Calculated properties

amorphous InGaZnO4 cooled from the melt at 3 K/ps, O atom (bonded to 1 Ga and 2 Zn at 1.84 to 1.91 Å), defect-free, quenched sample 4 / LAK on r2SCAN geometries (remark: such values missed their lab check; a learned potential made the glass) / electric quadrupole coupling constant C_Q of the O-17 nucleus: 5.39 MHz